compound; space group; system; theory; remark; result
LaIrGe3; I4mm; -; LDA; -; electronic DOS in a window of about ±0.4 eV centered on the Fermi energy 0.321 states/eV per atom
vanadium diselenide (VSe2); -; Al substituting for vanadium (Al_V) in a sheet, under +1.6% of biaxial strain in its plane, 1 in 12; PBEsol; not the ground state; "electronic DOS in a window of about ±0.4 eV centered on the Fermi energy 0.573 states/eV per atom; spin polarization near the Fermi level 1.11 %; maximum atom-resolved spin moment 0.846 Bohr magnetons"
TaW3S8; Pmm2; neutral S vacancy (V_S) (site 4 of 4), 24-atom cell; PBE+D3(BJ); -; electronic DOS in a window of about ±0.4 eV centered on the Fermi energy 0.182 states/eV per atom
ZrTa4C5; I4/m; neutral C vacancy (V_C) (next to 4 Ta and 2 Zr), 30-atom cell; PBE; -; electronic DOS in a window of about ±0.4 eV centered on the Fermi energy 0.322 states/eV per atom
Au3Mg2; P-3m1; Pb substituting for Mg (Pb_Mg), 8.33% Pb; PBEsol; -; electronic DOS in a window of about ±0.4 eV centered on the Fermi energy 0.329 states/eV per atom
W2MoSi6; Fmmm; In substituting for Si (In_Si) (next to 3 Mo, 5 Si and 2 W), 1 in 18; r2SCAN; -; electronic DOS in a window of about ±0.4 eV centered on the Fermi energy 0.192 states/eV per atom
D022 zirconium trialuminide; -; -; r2SCAN; -; electronic DOS in a window of about ±0.4 eV centered on the Fermi energy 0.330 states/eV per atom
MgZrRuGa; F-43m; -; PBE; -; electronic DOS in a window of about ±0.4 eV centered on the Fermi energy 0.579 states/eV per atom